Computed values

| Crystal | Case | Theory | Average Bader charge of Lu [e] | Average Bader charge of Hf [e] | Average Bader charge of O [e] |
|---|---|---|---|---|---|
| lutetium-doped HfO₂ in the polar Pca2_1 phase, Lu on 6.25% of cation sites with compensating V_O on 1.56% of O sites | clamped to the polar phase's (111) plane at +2% biaxial strain, in its own lowest orientation, one quasi-random Hf30Lu2O63 cell | r2SCAN+rVV10 | 2.21 | 2.73 | -1.37 |